{"formula": "GaMnCs2S4", "sg": "Fddd, #70", "xc": "r2SCAN+rVV10", "principal EFG component Vzz at the Cs site [×10²¹ V/m²]": 6.74, "EFG asymmetry (Cs)": 0.35, "magnitude of the Cs quadrupole coupling constant [MHz]": 0.559, "max. NQR freq. (Cs) [MHz]": 0.118, "principal EFG component Vzz at the Mn site [×10²¹ V/m²]": -2.00, "EFG asymmetry (Mn)": 0.22}
{"formula": "Pu3BaK2O12", "sg": "P-1, #2", "xc": "r2SCAN+U", "principal EFG component Vzz at the K site [×10²¹ V/m²]": 1.68, "EFG asymmetry (K)": 0.12, "magnitude of the K quadrupole coupling constant [MHz]": 2.46, "max. NQR freq. (K) [MHz]": 1.23, "principal EFG component Vzz at the Ba site [×10²¹ V/m²]": 7.79, "EFG asymmetry (Ba)": 0.51}
{"formula": "Cs2PdN4O12", "sg": "P2_1/c, #14", "xc": "r2SCAN meta-GGA", "principal EFG component Vzz at the Cs site [×10²¹ V/m²]": 5.96, "EFG asymmetry (Cs)": 0.72, "magnitude of the Cs quadrupole coupling constant [MHz]": 0.495, "max. NQR freq. (Cs) [MHz]": 0.100}
{"formula": "CoMnNbTi", "sg": "P4mm, #99", "xc": "r2SCAN meta-GGA", "principal EFG component Vzz at the Ti site [×10²¹ V/m²]": 0.19, "EFG asymmetry (Ti)": 0.00, "magnitude of the Ti quadrupole coupling constant [MHz]": 1.13, "max. NQR freq. (Ti) [MHz]": 0.241, "principal EFG component Vzz at the Nb site [×10²¹ V/m²]": 2.48, "EFG asymmetry (Nb)": 0.00}
{"formula": "Rh4FeMg3", "sg": "Pmmm, #47", "xc": "r2SCAN meta-GGA", "principal EFG component Vzz at the Fe site [×10²¹ V/m²]": 1.61, "EFG asymmetry (Fe)": 0.68}
{"formula": "CsCuCm2S4", "sg": "Cmcm, #63", "xc": "r2SCAN+rVV10", "principal EFG component Vzz at the Cs site [×10²¹ V/m²]": -5.29, "EFG asymmetry (Cs)": 0.74, "magnitude of the Cs quadrupole coupling constant [MHz]": 0.439, "max. NQR freq. (Cs) [MHz]": 0.089, "principal EFG component Vzz at the Cu site [×10²¹ V/m²]": -2.73, "EFG asymmetry (Cu)": 0.35}
{"formula": "In8Ga2Sn", "sg": "C2/m", "xc": "r2SCAN meta-GGA", "principal EFG component Vzz at the Ga site [×10²¹ V/m²]": 2.72, "EFG asymmetry (Ga)": 0.32, "magnitude of the Ga quadrupole coupling constant [MHz]": 11.2, "max. NQR freq. (Ga) [MHz]": 5.72, "principal EFG component Vzz at the Sn site [×10²¹ V/m²]": -6.26, "EFG asymmetry (Sn)": 0.28}
{"formula": "ZrSnSeS3", "sg": "Pmn21", "xc": "r2SCAN+rVV10", "principal EFG component Vzz at the Zr site [×10²¹ V/m²]": 5.35, "EFG asymmetry (Zr)": 0.10, "magnitude of the Zr quadrupole coupling constant [MHz]": 22.7, "max. NQR freq. (Zr) [MHz]": 6.81, "principal EFG component Vzz at the Sn site [×10²¹ V/m²]": 6.03, "EFG asymmetry (Sn)": 0.12}